## tetragonal Ga2SiS5 (space group No. 84)
r²SCAN+rVV10 results
net magnetic moment μ: 0.00 Bohr magnetons per atom

## hexagonal YMn3Ga2 (space group No. 191)
DFT (r2SCAN) results
net magnetic moment μ: 0.00 Bohr magnetons per atom

## Co7B (space group Im-3m), (110) surface
DFT (r2SCAN) results
remark: perhaps lowered by a distortion
specific surface energy: 2.09 J/m2

## monoclinic LaScC2 (space group No. 6)
r²SCAN+rVV10 results
density: 4.92 g/cm^3
energy relative to the most stable decomposition products: 164 meV/atom
E_coh: 6.27 eV/atom
total DOS at the Fermi energy: 0.38 per eV per atom

## Ti2NiB2 (space group Cmmm), compare: mixture
RPBE results
volume V from the Hammer–Hansen–Nørskov functional (RPBE): 10.83 Å3/atom
E_form (GGA-RPBE): -0.759 eV/atom
largest magnetic moment on any atom in GGA-RPBE: 0.00 μ_B

## orthorhombic In8C (space group No. 28)
DFT (r2SCAN) results
calculated energy band gap: 0.00 eV

## LaVS4 (space group P21/c)
r²SCAN+rVV10 results
net magnetic moment μ: 0.00 Bohr magnetons per atom

## tetragonal Pb3S (space group No. 129)
r²SCAN+rVV10 results
energy relative to the most stable decomposition products: 20 meV/atom